DFT results

Compound	Case	Theory	Remark	Result
reaction Cu(CF3C(O)CC(CF3)O)(hfac)* → Cu(hfac)* + CF3C(O)CC(CF3)O* on Al/Cu-terminated θ-CuAl2(101)	hfac: hexafluoroacetylacetonate	RPBE//rev-vdW-DF2	the surface itself rearranges	activation barrier from the adsorbed reactant 0.37 eV
splitting of adsorbed HCHO into adsorbed HCO and one hydrogen adatom on the nitrogen-terminated (10-11) plane of epsilon-phase TaN	-	rev-vdW-DF2	this method missed its lab check	activation barrier from the adsorbed reactant 0.63 eV; energy of the transition state relative to the gas-phase reactant -2.57 eV
H loss from cyclo[CCHCH2CHCCHCH2CH]* to the surface, giving cyclo[CCCH2CHCCHCH2CH]* + H*, on Pt(111)	-	rev-vdW-DF2	this method missed its lab check	activation barrier from the adsorbed reactant 1.02 eV
reaction Ni(tmeda)(C2H5)Cl* → Ni(tmeda)(C2H4)Cl* + H* on Al-terminated NiAl(100)	tmeda: tetramethylethylenediamine	r²SCAN+rVV10//rev-vdW-DF2	the same calculation in rev-vdW-DF2 missed its lab check; a bond is so stretched that an adsorbate may be little more than its pieces; a pose with a barely broken bond is lower; the path may rise further; only an estimate, as no saddle converged	activation barrier from the adsorbed reactant 0.23 eV
the reaction Rh(C2H4)2(acac)* → Rh(C2H4)2* + acac* on Rh(111) precovered with 10.2 O per nm²	1.57 nm² cell, acac: acetylacetonate	RPBE//rev-vdW-DF2	includes a transfer of charge that depends on the cell, and is probably overstated; the reactant is unbound in this method, so this means little	activation barrier from the adsorbed reactant 1.87 eV
reaction Ni(CH2CHCH2)(Cp)* → Ni(cyclo[CCHCHCHCH])(CH2CHCH2)* + H* on Si-terminated NiSi2(111) precovered with 5.2 H per nm²	surface cell area 1.15 nm²	rev-vdW-DF2	this method missed its lab check on clean surfaces' barriers; DFT didn't follow the whole path	activation barrier from the adsorbed reactant 0.90 eV; energy of the transition state relative to the gas-phase reactant -0.65 eV; energy of the transition state less that on the clean surface, both relative to the gas 0.08 eV
step Ir(acac)3* → Ir(acac)2* + acac* on the (211) face of iridium precovered by 5.5 CH3 adsorbates per nm²	1.82 nm² cell, acac: acetylacetonate	optB88-vdW//rev-vdW-DF2	the same calculation in rev-vdW-DF2 missed its lab check on clean surfaces' barriers	activation barrier from the adsorbed reactant 2.53 eV; energy of the transition state relative to the gas-phase reactant 1.18 eV
the reaction Ni(CH2CHCH2)2* → Ni(CH2CHCH2)* + CH2CHCH2* on Ni-terminated δ-Ni2Si(100) (axes b < a < c) precovered with 5.7 Cl per nm²	1.05 nm² cell	optB88-vdW//rev-vdW-DF2	the same calculation in rev-vdW-DF2 missed its lab check on clean surfaces' barriers; the saddle has no imaginary mode on a rigid slab; close to its periodic image, so may depend on the cell's size	activation barrier from the adsorbed reactant 0.51 eV; energy of the transition state relative to the gas-phase reactant -1.19 eV
the reaction SiIN(CH3)2* → SiN(CH3)2* + I* on Si-terminated Mo5Si3(110)	-	rev-vdW-DF2	this method missed its lab check	activation barrier from the adsorbed reactant 0.17 eV
the reaction SiH4* → SiH3* + H* on Si-terminated CoSi2(111) precovered with 2.7 (Cp) per nm²	1.49 nm² cell	optB88-vdW//rev-vdW-DF2	the same calculation in rev-vdW-DF2 missed its lab check on clean surfaces' barriers; the barrier may be too high, as the path starts above the reactants' lowest state; the layer rearranges into a higher form than its reference, and a lower one may exist; the search may have missed a lower arrangement of the layer; the saddle is mainly another motion than the bond's breaking	activation barrier from the adsorbed reactant 0.45 eV; reverse activation barrier from the separately adsorbed products 1.16 eV; energy of the transition state relative to the gas-phase reactant 0.13 eV
reaction Al(C2H5)* → Al* + C2H5* on Al/Cu-terminated η2-CuAl(001) (axes b < c < a)	-	r²SCAN+rVV10//rev-vdW-DF2	the same calculation in rev-vdW-DF2 missed its lab check	activation barrier from the adsorbed reactant 0.36 eV
SiClCH3* → CH3* + SiCl* on the Ni/Si-terminated NiSi(010) surface (b < a < c)	-	optB88-vdW//rev-vdW-DF2	the same calculation in rev-vdW-DF2 missed its lab check	activation barrier from the adsorbed reactant 0.83 eV